Calculated properties

a free-standing (001) film of 6 cation layers cut from polar orthorhombic (Pca21) HfO2, polar axis c, 1×2 cell, with 3 × (OH⁻ added on the positive face and H⁺ added on the negative face) per 52 Å² cell; r²SCAN+rVV10 (remark: not checked against measurements); cation interlayer distance d_1,2, counted from the positive polar face: 2.525 angstrom; cation interlayer distance d_2,3, counted from the positive polar face: 2.531 angstrom; cation interlayer distance d_3,4, counted from the positive polar face: 2.526 angstrom; cation interlayer distance d_4,5, counted from the positive polar face: 2.536 angstrom; cation interlayer distance d_5,6, counted from the positive polar face: 2.523 angstrom
freestanding Hf<sub>0.5</sub>Zr<sub>0.5</sub>O<sub>2</sub> membrane with (010) faces and 2 cation layers, derived from the centrosymmetric Pbcn polymorph, indexed on a 4.9 × 5.7 × 5.2 Å cell, Hf and Zr in alternate planes, bare; r²SCAN+rVV10 (remark: not checked against measurements; it may have no barrier to the lower form; only metastable); out-of-plane distance between metal-ion layers 1 and 2, numbered from the termination with the higher vacuum level: 2.820 angstrom